Simulation summary

* PdCrO2 in C2/m, (001)-plane biaxial strain: -1.5%: DFT (PBE) magnetic moment 0.00 μ_B/atom
* ordered TiCl1.5Br1.5, 2D form, in-plane εxx = εyy = +1%: HSE06 hybrid DFT magnetic moment 0.25 μ_B/atom
* HfCrNO in R3m, lattice parameters set to HfTiNO values: LAK magnetic moment 0.25 μ_B/atom
* Fe2CoNi in P4/mmm, -2.25% uniaxial strain along [100]: r2SCAN+rVV10 magnetic moment 1.95 μ_B/atom
* CuCo2Ni in Pmm2: vdW-DF-C09 magnetic moment 0.94 μ_B/atom
* Fe2Mn2Ni in I4mm: vdW-DF-cx (remark: not the ground state) magnetic moment 1.53 μ_B/atom
* Mn4Fe2B in Fd-3m: DFT (PBE) magnetic moment 0.75 μ_B/atom
* PrMn3C2 in P6/mmm: DFT (PBE) (remark: doubtful) magnetic moment 0.19 μ_B/atom
* Rb4CoVO6 in Amm2: PBE+U magnetic moment 0.00 μ_B/atom
* Cd5MnSe2Te4 in Cm: revTPSS magnetic moment 0.42 μ_B/atom
* CaHfFe4 in F-43m: DFT (PBEsol) magnetic moment 0.91 μ_B/atom
* Fe5Co2Pt2Ni in P4/mmm, uniaxial strain ε = +2% along [110]: WC magnetic moment 1.82 μ_B/atom